Cs2NaInCl6 [Fm-3m] / PET-OMAD-S (machine-learned potential) / volume per atom: 29.0 Å^3/atom